Computed values

We ran DFT (r2SCAN) on Li2Ca6Sc4O11 (space group P-3m1) (remark: the magnetic order is undecided) and found that its highest magnetic moment on any atom is 0.26 μ_B, its saturation magnetic polarisation J$_{s}$ is 0.06 T, its spin polarization ratio at the Fermi energy (absolute value) is 38 % and its E(lowest non-FM order) − E(FM) is 0.0 meV per magnetic atom.
We ran Boltzmann equation in PET-MAD, on a structure that the potential relaxed and DFT didn't on RuZnSn (space group Fdd2) (temperature: 300) (remark: without scattering by electrons) and found that its κ$_{L}$ along b at 300 K (BTE, MLIP) is 5.07 W m⁻¹ K⁻¹ and its lattice thermal conductivity along the c axis at 300 K (BTE, MLIP) is 3.37 W m⁻¹ K⁻¹.
When a (0001) slab of Li$_{4}$ZnGa$_{2}$ (space group R3m) is calculated with DFT (r2SCAN), the surface formation energy is 0.78 J/m2.
When PtTiO$_{4}$ (space group Cmmm) (temperature: 300) is calculated with Boltzmann equation in r2SCAN+U, the Tr(κ$_{ph}$)/3 at 300 K from the phonon Boltzmann equation at the r2SCAN+U level is 27.12 W m⁻¹ K⁻¹, the smallest principal value of the lattice thermal conductivity tensor at 300 K from the Boltzmann transport equation with r²SCAN+U is 17.67 W m⁻¹ K⁻¹, the lattice thermal conductivity anisotropy κ$_{max}$/κ$_{min}$ at 300 K (r2SCAN+U, BTE) is 2.55, the mean phonon Γ/ω at 300 K (r2SCAN+U BTE) is 1.98 % and the proportion of κ$_{lat}$ due to intermode phonon tunnelling at 300 K (Boltzmann transport, r²SCAN+U) is 1.41 %.